Calculated properties

1. gaseous AlMe3(py), name: trimethyl(pyridine)aluminium: G0W0@ωB97X-D3(BJ)//ωB97X-D3(BJ) binding energy of occupied level 1 counted down from the HOMO, degenerate levels counted once 9.0 eV
2. amorphous Ga-Zn mixed oxide with a molar Ga-to-Zn ratio of 5:1, O atom (neighbours Ga at 1.86 Å (which has 4 O), Ga at 1.89 Å (4 O), Ga at 1.98 Å (4 O); 1.81 Å from the defect) at an O vacancy (charge +2; the missing O was bonded to 3 Ga; nearest metals Ga at 1.8 Å, Ga at 2.4 Å, Ga at 2.6 Å, Ga at 2.9 Å and Ga at 3.3 Å), 1 eV smearing, energy calibration from the experimental ZnO peak position: r²SCAN with a full core hole (remark: not checked against measurements; a learned potential made the glass; includes a lasting rearrangement of the glass) absolute height of the 1st of 2 peaks in the oxygen K-edge absorption spectrum 1.31 Mb, σ$_{abs}$ at O K-edge peak 2 of 2 0.41 Mb
3. interstitial O near the interface of SiO2 on the polar faces of GaN, 5.1 Å into the GaN from interface 2, the N face, (000-1), of GaN against SiO2, bonded to 4 Ga at charge +2, bonded to 3 Ga at charge -2: HISS (remark: one site in one model; includes a wider rearrangement of the stack; the defect moves or rebonds away from this site; the same calculation in HSE06 missed its lab check) +2/+1 CTL relative to the GaN VBM 1.93 eV, +1/0 CTL relative to the GaN VBM 2.04 eV
4. gas-phase dissociative electron attachment e⁻ + Hf(iPr)(NMe2)3 → Hf(iPr)(NMe2)2⁻ + NMe2: ωB97M-V//ωB97X-D3(BJ) (remark: not checked against measurements) thermochemical threshold E$_{th}$(0 K) 4.12 eV
5. ordered Hf$_{0.5}$Zr$_{0.5}$O$_{2}$ (space group No. 7), N-Al pair ($\mathrm{N_{O}}$–$\mathrm{Al_{Zr}}$), polar orthorhombic phase, Hf and Zr in alternate (001) planes, charge +3, spin 1/2, on the O site with 1 Hf and 2 Zr at a mean 2.11 Å, about C1 symmetry, nucleus: Al with 4 O at 1.79 to 1.90 Å, 1 N at 1.94 Å, 1 Hf at 2.92 Å and 1 Zr at 2.92 Å, part of the defect, 1.94 Å from the atom with the most spin: DD-PBE0 on HSE06 geometries ²⁷Al quadrupolar coupling constant 12.9 MHz, spin density integrated over the atom's Voronoi cell 0.017 electrons
6. α-Al2O3 (space group R-3c), Hf on Al's site next to Mg on Al's site, charge -1, spin 1/2, about C3 symmetry, nucleus: Al with 6 O at 1.82 to 2.00 Å, 2.9 Å from the atom with the most spin, mean of 3 alike: HSE06 hybrid DFT (remark: the isotropic part lacks core polarization) aluminum-27 A-tensor principal value closest to zero 12.6 MHz, intermediate-magnitude principal value of the ²⁷Al hyperfine tensor 12.9 MHz, largest-magnitude principal value of the ²⁷Al hyperfine tensor 14.2 MHz
7. clean Ge(100)-p(2×2) with buckled dimers, band of the Hf-N stretch of N bonded to two C and Hf (one mode per cell) at the reacting site after the step Hf(NEtMe)4 → Hf(NEtMe)3* + NEtMe*, in-plane cell area of 1.3 nm²: rev-vdW-DF2 (remark: the product may have lower forms) mean bond length ⟨r⟩ of the stretching bonds 2.035 angstrom
8. chromium adatom on rhenium (0001): transition-state theory on RPBE with r²SCAN+rVV10's prefactor (remark: the same calculation in r2SCAN+rVV10 missed its lab check on barriers; functionals disagree on its spin) single-path hopping rate in the most favourable direction at 25 °C 2.8e+10 s⁻¹, single-path hopping rate in the most favourable direction at 100 °C 6.6e+10 s⁻¹
9. monoclinic hafnium(IV) oxide, Cu-Si pair ($\mathrm{Cu_{i}}$–$\mathrm{Si_{Hf}}$), charge 0, spin 1/2, about C1 symmetry, nucleus: O with 1 Cu at 2.08 Å and 3 Hf at 2.11 to 2.17 Å, 2.08 Å from the atom with the most spin: PBEsol on HSE06 geometries (remark: the sign means little, as η is near 1) e²qQ/h for ¹⁷O -2.07 MHz
10. α-cristobalite SiO2(101) with 4.9 single silanols per nm², N atom (in F4H3N2W; bonded to 2 H, N and W) of the adsorbed product of the step O-WF5* + N2H4 → O-WF4(NHNH2)* + HF (earlier: WF6 binds at O-H and loses F as HF), coverage 0.61 per nm²: r²SCAN+rVV10 (remark: the product may have lower forms) d$_{min}$(N–H) 1.01 angstrom, longest N–H bond 1.02 angstrom, interatomic distance between bonded N atoms 1.39 angstrom, r(N-W) 2.17 angstrom, z − z(top heavy atom of the adsorbate-free surface) 1.8 angstrom
11. otherwise H-covered Si(001)-2×1, reaction Ga(CH3)2* + H* → GaCH3* + CH4(g) (elimination from an adsorbed fragment; the group's CH3 leaves with the other site's H) at the two atoms of one dimer (Ge-Ga(CH3)2 and Ge-H), 2.36 nm² cell: r²SCAN+rVV10 (remark: not checked against measurements) reaction energy ΔE with the products at infinite separation 0.61 eV, reaction energy to the bound products, pre-desorption 0.42 eV, desorption energy of the gas-phase product 0.19 eV
12. In$_{2}$O$_{3}$ glass, reaction In-O + NH3 → In-NH2 + H-O of one molecule with one In-O bond, for one 2.24 Å In–O linkage taken as typical, its attacked In having 6 bonds to O and its outgoing O bridging 4 In at 99°, 100° and 103° to the linkage: r²SCAN+rVV10 (remark: a learned potential made the glass; other bonds change too; rough, as the saddle's unstable mode wasn't resolved; the attacked bond doesn't fully break; includes a lasting rearrangement of the glass) zero-point energy correction to the transition-state energy relative to the free gas and the empty glass 0.06 eV
13. reaction Ru(Me-amd)2(CO)2(g) + 5 O2(g) → Ru(s) + 6 CO2(g) + 4 HCN(g) + 7 H2(g), Me-amd: N,N'-dimethylacetamidinate: optB88-vdW//rev-vdW-DF2 (remark: this method missed its lab check, putting depositions too far uphill) reaction energy without zero-point or thermal corrections -12.91 eV, reaction Gibbs energy at 200 °C with all gaseous species at partial pressures of 1 bar -21.23 eV, reaction Gibbs energy at 300 °C with all gaseous species at partial pressures of 1 bar -22.63 eV, reaction Gibbs energy at 400 °C with all gaseous species at partial pressures of 1 bar -24.04 eV
14. bare TiN(100), surface Ti atom (bonded to 5 N, and to I of the adsorbate; 0.1 Å below the adsorbate-free surface's top heavy atom; one of 3 alike) beside reacted SiI4 (split into I3Si (on Ti) and I (on Ti)), coverage 0.86 per nm²: r²SCAN on r²SCAN+rVV10 geometries (remark: other products may be lower) Bader charge on Ti in the ground state 1.84 e, Ti Bader charge (core-hole state, incl. hole charge) 1.46 e, max–min spread in initial-state Ti 2p3/2 chemical shifts among like atoms 0.18 eV
15. reaction H2* → 2 H* on Si-terminated MnP-type RhSi(011) (axes b < a < c) precovered with 15.2 H per nm², in-plane cell area 1.58 nm²: RPBE//rev-vdW-DF2 (remark: any barrier to entering the layer is left out) E$_{TS}$ relative to the gas-phase reactant 0.44 eV
16. clean Cu(111) surface, W atom (in ClO2W; bonded to 2 O and Cl, and to Cu of the surface) of reacted WO2Cl2 (split into ClO2W (on Cu) and Cl (on Cu)), θ = 1.14 nm⁻²: RPBE ΔSCF on r²SCAN+rVV10 geometries (remark: its lab check passed, but had no case like this; its calibration, in a metal, may not carry over; other products may be lower; less sure for a transition metal in a compound) W 4f7/2 binding energy (referenced to the Fermi level, calibrated to one measured line) 32.85 eV
17. Sb5 cluster on Al(111), most stable isomer lying flat on the surface: r²SCAN+rVV10 shortest Sb-Sb internuclear distance in the cluster 2.87 angstrom, shortest distance to a surface Al atom 2.69 angstrom, Hirshfeld net spin population N↑ − N↓ of the cluster 0.0 μB, E$_{adh}$ (vs. isolated cluster at its as-adsorbed geometry, positive if bound) 9.64 eV
18. cubic ordered AlSb$_{0.75}$As$_{0.25}$ (space group No. 215), Cu interstitial defect ($\mathrm{Cu_{i}}$), ordered phase of the alloy: r²SCAN+rVV10 with HSE06 band edges (remark: a lower state may be missing) highest stable charge q 1 e, minimum stable charge state 0.00 e
19. amorphous Si$_{2}$N$_{2}$O surface bearing 1.7 NH$_{2}$, 3.4 OH and 3.4 NH nm⁻², surface N atom (bonded to H and Si, and to C of the adsorbate; 1.2 Å below the adsorbate-free surface's top heavy atom) beside reacted CF3COOH (inserted into a surface Si-N bond), θ = 0.85 nm⁻²: PBEsol ΔSCF on r²SCAN+rVV10 geometries (remark: its lab check passed, but had no case like this; one small patch, and a learned potential made the glass; the surface is metastable, as it has a lower form; other products may be lower) BE(N 1s) relative to E$_{vac}$ of the surface prior to adsorption (single-line experimental calibration) 403.70 eV, N 1s core-level shift with respect to the substrate line 1.41 eV
20. hexagonal NbSi$_{2}$ (niobium disilicide) (space group No. 180), vacancy-mediated migration of Cd, Si-site substitutional–vacancy pair, vacancy also on the Si site: r2SCAN meta-GGA q$_{Bader}$(Cd) at the transition state -0.14 e, local magnetic moment on Cd in the transition state 0 μB, relaxation volume ΔV$_{rel}$ at the transition state 9.1 Å3, closest Cd-Si contact in the saddle-point configuration 2.62 angstrom, closest Cd-Nb contact in the saddle-point configuration 2.73 angstrom
21. TaN (space group Fm-3m), free-standing 0.47 nm thick (110) film, 3 atomic layers: r2SCAN meta-GGA (remark: magnetic here, unlike the bulk, perhaps spuriously; functionals differ widely on its moments; another spin state competes) DOS at E$_{F}$ 0.393 states/(eV atom)
22. baddeleyite (zirconium(IV) oxide), O-Si pair ($\mathrm{O_{i}}$–$\mathrm{Si_{Zr}}$), charge +1, spin 1/2, about C1 symmetry, nucleus: O with 1 O at 1.32 Å, 1 Si at 1.85 Å and 1 Zr at 2.71 Å, part of the defect and with the most spin: r²SCAN on HSE06 geometries spin density integrated over the atom's Voronoi cell 0.486 electrons
23. GeSe$_{2}$ glass, reaction Se-Se + H2 → Se-H + H-Se of one molecule with one Se-Se bond, at one 2.41 Å bond picked for a low transition state, with the attacked Se bonded to 1 Ge and 1 Se, and the leaving Se to 1 Se and 1 Ge at an angle of 96° to the bond: PBE0-D3(BJ) on r²SCAN+rVV10 geometries (remark: barely checked against measurements; a learned potential made the glass; probably about 0.2 eV too low, to judge by coupled cluster on molecules) barrier height ΔE‡ relative to the infinitely separated molecule and glass 1.50 eV, reaction barrier measured from the molecule's most stable state beside the bond 1.43 eV
24. 3C-carborundum (space group No. 216), Pt-on-Si substitution ($\mathrm{Pt_{Si}}$), overall spin moment 2 μB when the defect charge is 0, 3 μB when it is -1: DD-r²SCAN (remark: the spin is unsure; the carrier changes its orbital on the way; from an extrapolated curve; such barriers missed their lab check, and real ones can be far lower) classical hole trapping barrier from configuration-coordinate potential energy curves, defect charge -1 before capture 2.32 eV